1. α-quartz SiO2(0001) slab with geminal silanols at 9.7 per nm², band of the symmetric Si-O stretch of OH bonded to Si (2 modes per cell) at the reacting site before the step O-H* + HfCl4 → O-HfCl3* + HCl, simulation cell of 1.4 nm²: r2SCAN+rVV10 mean internuclear distance r of the bonds taking part in the stretch 1.632 Å, Cartesian force constant of the bonded pair projected onto the bond axis 25.4 eV/Å²
2. Cl-covered Si(001)-2×1, band of the symmetric Si-Cl stretch of Cl bonded to Si (mixed with the Ge-Si stretch of Si bonded to three Cl and Ge; one mode per cell) at the reacting site after the step SiCl2(g) + Cl* → SiCl3* (at a surface Ge atom next to Si), 2.4 nm² cell: DFT (PBEsol) (remark: the product may have lower forms) mean internuclear distance r of the bonds taking part in the stretch 2.043 Å
3. adsorbate-free Mo(110), band of the Mo-O stretch of O bonded to Mo (one mode per cell) at the reacting site after the step MoOCl4 → MoOCl3* + Cl*, simulation cell of 1.1 nm²: rev-vdW-DF2 (remark: the product may have lower forms) mean internuclear distance r of the bonds taking part in the stretch 1.702 Å
4. amorphous Si3N4 surface carrying 4.3 × 10¹⁴ NH2/cm² and 4.3 × 10¹⁴ NH/cm², band of the symmetric N-H stretch of weakly hydrogen-bonded NH2 bonded to Si (one mode per cell) at the reacting site before the step N-H* + HfCl4 → N-HfCl3* + HCl, simulation cell of 1.2 nm²: rev-vdW-DF2 (remark: one small patch, and a learned potential made the glass) mean internuclear distance r of the bonds taking part in the stretch 1.026 Å
5. clean α-Al2O3(0001) surface, band of the antisymmetric N-C stretch of CH3 bonded to N (the higher in wavenumber of 2 such; one mode per cell) at the reacting site after the step SiMe2(NMe2)2 → SiMe2(NMe2)* + NMe2*, simulation cell of 1.4 nm²: DFT (PBEsol) (remark: other bonds also changed, which the equation doesn't show; the product may have lower forms) mean internuclear distance r of the bonds taking part in the stretch 1.441 Å
6. bare Ir(111), band of the Si-H stretch of SiH bonded to three Ir (one mode per cell) at the reacting site after the step SiH2Cl* → SiH2* + Cl* (earlier: SiH2Cl2 dissociates at its bond to Cl), 1.0 nm² cell: r2SCAN+rVV10 (remark: one H had left the Si atom beforehand, which the equation doesn't show; the product may have lower forms) mean internuclear distance r of the bonds taking part in the stretch 1.482 Å, Cartesian force constant of the bonded pair projected onto the bond axis 17.3 eV/Å²
7. adsorbate-free Ru(0001), band of the Pt-C stretch of CH3 bonded to Pt (mixed with the skeletal bend at C bonded to three C and Pt; skeletal bend at CH bonded to two C, Pt and Ru; one mode per cell) at the reacting site after the step Pt(MeCp)Me3 → C9H15Pt* + H* (Pt(MeCp)Me3 dissociates at a C-H bond of the ring's methyl), simulation cell of 1.0 nm²: r2SCAN+rVV10 (remark: the product may have lower forms) mean internuclear distance r of the bonds taking part in the stretch 2.039 Å, Cartesian force constant of the bonded pair projected onto the bond axis 11.1 eV/Å², relative contribution of the named vibration to the band 37 %
8. HfO2 (amorphous, surface OH: 6.7 nm⁻²), band of the Hf-O stretch of OH bonded to Hf (mixed with the bend of OH bonded to Hf; 2 modes per cell) at the reacting site before the step O-H* + MoO2Cl2 → O-MoO2Cl* + HCl, simulation cell of 1.2 nm²: DFT (PBEsol) (remark: one small patch, and a learned potential made the glass) mean internuclear distance r of the bonds taking part in the stretch 2.013 Å